Calculated properties

aluminium nitride, beryllium-yttrium pair (Be(Al)–Y(Al)), charge 0, spin 1/2, about C1 symmetry, nucleus: N with 4 Al at 1.85 to 1.90 Å, 2.83 Å from the atom with the most spin / r2SCAN on HSE06 geometries / quadrupole coupling eQVzz/h of ¹⁴N -0.25 MHz / net spin on the atom (in its Voronoi cell) 0.028 electrons
gallium mononitride, calcium-lithium pair (Ca(Ga)–Li(i)), charge +1, spin 1/2, about Cs symmetry, nucleus: N with 3 Ga at 1.96 to 2.00 Å and 1 Ca at 2.17 Å, with the most spin / r2SCAN on HSE06 geometries / quadrupole coupling eQVzz/h of ¹⁴N 2.87 MHz / net spin on the atom (in its Voronoi cell) 0.672 electrons
β-trisilicon tetranitride (P6_3/m), germanium-silicon pair (Ge(Si)–Si(N)), charge +2, spin 1/2, on the N site with 3 Si at a mean 1.74 Å, about Cs symmetry, nucleus: N with 3 Si at 1.73 Å, 5.39 Å from the atom with the most spin, mean of 2 alike / r2SCAN on HSE06 geometries / quadrupole coupling eQVzz/h of ¹⁴N -2.30 MHz / net spin on the atom (in its Voronoi cell) 0.005 electrons